DFT results

The (110) surface plane of ZnVHf$_{2}$ in P4/mmm, no. 123 (thickness t = 20.8 Å) was studied in PBEsol (remark: doubtful), where its work function equals 4.3 eV.
The (100) surface plane of AuAsTe in C2/m, no. 12 (thickness t = 22.9 Å) was studied in r²SCAN, where its work function equals 4.5 eV.
The (11-20) surface plane of In$_{2}$AgAuNi in P3m1, no. 156 (thickness t = 8.8 Å) was studied in r²SCAN, where its work function equals 4.4 eV.
The (10-10) surface plane of AlPt$_{2}$Y in P6$_{3}$/mmc, no. 194 (thickness t = 7.5 Å) was studied in r²SCAN, where its work function equals 3.7 eV.
The (110) surface plane of Rh$_{2}$MoTi$_{3}$ in P4/mmm, no. 123 (thickness t = 8.8 Å) was studied in LDA, where its work function equals 4.1 eV.
Within optB88-vdW, the (100) surface plane of IrSrBN in P4/nmm, no. 129 (thickness t = 16.9 Å) is found to have a work function of 3.3 eV.
Within LDA, the (110) surface plane of SnInCu in F-43m, no. 216 (thickness t = 17.8 Å) is found to have a work function of 4.5 eV.
Within optB86b-vdW, the (100) surface plane of Ru$_{2}$SrSiP in I4mm, no. 107 (thickness t = 6.2 Å) is found to have a work function of 4.0 eV.
Within LDA, a (001)-oriented film of MoNb$_{2}$Ti$_{4}$ (thickness ≈ 12 Å, indexed as {11-20} in the underlying hexagonal cell, Ta substituted for the outermost Nb) is found to have a work function of 4.3 eV.
Within HSE06, the (0001) surface plane of WTa$_{3}$ in R-3m, no. 166 (thickness t = 5.6 Å) is found to have a work function of 3.7 eV.
Within PBEsol, the (110) surface plane of SnNiNb in F-43m, no. 216 (thickness t = 6.3 Å) is found to have a work function of 4.6 eV.
The (101) surface plane of IrZr$_{2}$ in I4/mcm, no. 140 (thickness t = 8.5 Å) was studied in PBEsol, where its work function equals 3.8 eV.